BiSb3P4S4 (P1); rVV10; Voigt–Reuss–Hill shear modulus 12.14 GPa; Hill Young's modulus EH 30.62 GPa; Poisson's ratio (Voigt–Reuss–Hill average) 0.262
Cd2Hg3S5 (R3m); DFT-HSE06; computed energy band gap 0.93 eV
Ba4Au2BiP (Pmmm, orthorhombic), sheared by +3.38% between the [001] and [010] axes; MACE-MPA-0 (machine-learned potential); E_strained − E_unstrained 1.296 meV per atom; tangential stress 0.365 GPa
AlYZn2 (Fm-3m); DFT-r2SCAN; cell volume per atom 18.1 Å³/atom
Pt2Ni3Al5 (P2/m, monoclinic), -2.4% axial strain in the [001] direction; DFT-r2SCAN; cell volume per atom 12.8 Å³/atom
LaY2Co2B2N3 (I4/mmm, tetragonal); DFT-PBEsol; cell volume per atom 12.4 Å³/atom
WMoIrCu (Pmm2, orthorhombic); DFT-PBEsol; N(E) within ~0.2 eV of EF 0.671 states/eV per atom; average electron speed at the Fermi level 4.089 10⁵ m/s
Ga2TeS (P-3m1), +1.6% uniaxial strain along [1-100]; MACE-MPA-0+D3(BJ) (machine-learned potential); cell volume per atom 25.9 Å³/atom
MgHg2S3 (Cc, monoclinic); DFT-PBEsol; onset of the high-absorption region (α ≥ 10/μm) 2.157 eV; power reflection coefficient at 589 nm 25.84 %; n(589 nm) 2.995; absorption index k at 589 nm 0.438; n(193 nm) 2.316; absorption index k at 193 nm 1.455
BrI (P63/mmc, hexagonal); rev-vdW-DF2; N(E) within ~0.2 eV of EF 0.986 states/eV per atom; average electron speed at the Fermi level 1.767 10⁵ m/s; energy per atom referenced to the Cmcm structure 379.5 meV per atom
Au2AlGaO4 (R-3m); DFT-HSE06; formation enthalpy -1.55 eV/atom
Hf2Si (I4/mcm), +3% uniaxial strain along [100]; DFT-r2SCAN; N(E) within ~0.2 eV of EF 0.358 states/eV per atom; E_strained − E_unstrained 11.64 meV per atom; longitudinal stress in uniaxial tension (+) or compression (−) 6.683 GPa
Mg2PbZnTe4 (Pm, monoclinic), +0.5% axial strain in the [100] direction; DFT-PBEsol; onset of the high-absorption region (α ≥ 10/μm) 1.876 eV; power reflection coefficient at 589 nm 37.95 %; n(589 nm) 4.010; absorption index k at 589 nm 0.866; n(193 nm) 1.148; absorption index k at 193 nm 2.169
TaSi (Cmmm); optB88-vdW; formation enthalpy -0.13 eV/atom
TiHf2TaSi4 (Pmmm, orthorhombic), +1.5% axial strain in the [100] direction; DFT-r2SCAN; N(E) within ~0.2 eV of EF 0.486 states/eV per atom; E_strained − E_unstrained 1.773 meV per atom; longitudinal stress in uniaxial tension (+) or compression (−) 2.520 GPa
Al2B3As3Sb2 (Imm2, orthorhombic); vdW-DF-cx; N(E) within ~0.2 eV of EF 0.068 states/eV per atom